Ti3Se4(0001) (P63/m), 8.9 Å film | PBEsol | work function: 4.54 eV
GaAl5P5As (Cm) | PBE | ΔEf: -0.57 eV/atom
In2AlAs3(010) (Cc), 6.4 Å film | MACE-MPA-0 (machine-learned potential) | surface energy γ: 0.53 J/m2
C16 Zr2Fe | r2SCAN | DOS within ~0.4 eV of EF: 0.969 states/eV per atom
SnGe3 (P3m1), (11-20) surface, 4.2 Å film, hydrogen-capped | r2SCAN | EA: 2.69 eV
anatase IrO2 (I41/amd), (110) surface, 8.2 Å film | PBEsol | surface energy γ: 1.68 J/m2
TiPBr (Pmmn), two-dimensional structure, 2 layers | LDA | DOS within ~0.2 eV of EF: 0.199 states/eV per atom
InC(0001) (P63/mmc), 7.5 Å film | WC (remark: doubtful) | DOS within ~0.2 eV of EF: 0.786 states/eV per atom
diamond cubic Si (Fd-3m) | PBE | longitudinal sound velocity vl (polycrystalline): 8.687 km s⁻¹ | polycrystalline transverse sound velocity: 5.228 km s⁻¹ | Debye temperature ΘD from the average sound velocity: 628.8 K [experiment: longitudinal speed of sound 9050 m/s (average value), transverse speed of sound 5.34 km/s, Debye temperature 647 K]
In2GaAs3 (P3m1), (11-20) surface, 6.3 Å film | PBEsol | ionization energy: 4.97 eV
FeCo2Pt3(110) (P4/mmm), 3.8 Å film | PBEsol | mean distance to the closest neighbouring atom: 2.476 Å | slab thickness d between the centres of the outermost atoms: 1.869 Å | shortest interatomic distance: 2.385 Å
CSi3 (R3m), (11-20) surface, 3.4 Å film | PBE | surface energy γ: 0.68 J/m2